Pt (Fm-3m, no. 225), hexagonal stacking inclusion, four layers thick, on (111), two-interface total | r2SCAN (remark: rough) | excess volume per unit fault area, ΔV/A 0.19 Å
Ta (Im-3m, no. 229), coherent twin interface on the (112) plane, laterally shifted from the ideal geometry, under 2% biaxial tension in the fault plane | r2SCAN (remark: rough) | excess volume per unit fault area, ΔV/A 0.04 Å
Au (Fm-3m, no. 225), intrinsic-type stacking fault on the (111) plane, 3% compressive strain normal to the plane, including the work done against the constant normal stress | r2SCAN (remark: rough) | excess volume per unit fault area, ΔV/A 0.05 Å
InP (F-43m, no. 216), (110) APB, laterally shifted from the ideal geometry, n = 2×10²⁰ cm⁻³ | r2SCAN | excess volume per unit fault area, ΔV/A -0.004 Å